crystal, symmetry, case, functional, remark, surface energy per unit area (at mid-range chemical potentials) [J/m²]
orthorhombic HfSi(011) surface, Pnma, "outer planes as cut: Si2/Si2/Hf2/Hf2 at depths of 0.0/0.7/1.5/2.2 Å, axes: 6.9 × 3.8 × 5.2 Å", optB88-vdW//rev-vdW-DF2, not checked against measurements, 2.02